Calculated properties

r2SCAN+rVV10 gives NaCl-type Zn0.67Mg0.33O with Zr on 2.08% of cation sites, compensated by 2.08% cation-site vacancies (no applied stress, one SQS realization with cell contents Zn30Mg16ZrO48) a mean Bader charge on Zn atoms of 1.32 e, a mean Bader charge on Mg atoms of 1.75 e, a mean Bader charge on Zr atoms of 2.61 e and a mean Bader charge on O atoms of -1.47 e.